HSE06 hybrid DFT predicts that AsLa4 (space group Pm-3m) has a lowest optical phonon at the zone centre (negative if imaginary) of 52.09 cm⁻¹.

DFT (PBEsol) predicts that BrLi4N (space group R-3m) (remark: doubtful) has a hole mass (harmonic mean over directions) of 0.933 m_e.

rigid-ion Morse (force field) gives Al2O4Sr (space group Ama2) a lowest optical phonon at the zone centre (negative if imaginary) of -42.00 cm⁻¹.

PET-OMat-S (machine-learned potential) gives LiNi2P2 (space group I4/mmm) (+1.5% biaxial strain in the (001) plane) an energy relative to the unstrained cell of 3.497 meV/atom and a mean in-plane stress, positive in tension of 2.838 GPa.

OFR2 predicts that NbTa2V3 (space group R-3m) has a density of states within about 0.2 eV of the Fermi level of 1.173 states/eV per atom.

DFT (PBEsol) predicts that HfO6ScTa (space group P42nm) (+1.5% uniaxial strain along [100]) has a volume of 12.0 Å³/atom.

r2SCAN meta-GGA predicts that NiO6Sn2Zn (space group R3) has a largest spin moment on one atom of 1.695 μB.

HSE06 hybrid DFT predicts that ordered Hf0.5Zr0.5SeTe (space group P-6m2) (remark: doubtful: it includes the strain energy of another functional's geometry) has a formation energy of -1.10 eV/atom.

DFT-LDA gives ClGaS (space group P21/m) a calculated band gap of 2.26 eV.

HSE06+D3 predicts that Hf2PtS6 (space group P-3m1) (+2% uniaxial strain along [11-20], other dimensions held) has a calculated smallest direct gap of 2.193 eV, an energy relative to the unstrained cell of 4.152 meV/atom and a uniaxial stress, positive in tension of 3.186 GPa.

OFR2 predicts that Al4SrY (space group F-43m) (+0.5% biaxial strain in the (110) plane) has a density of states within about 0.2 eV of the Fermi level of 0.570 states/eV per atom, an energy relative to the unstrained cell of 0.355 meV/atom and a mean in-plane stress, positive in tension of 0.721 GPa.

HISS gives Ag2BaSi2 (space group I4/mmm) a density of states within about 0.2 eV of the Fermi level of 0.305 states/eV per atom.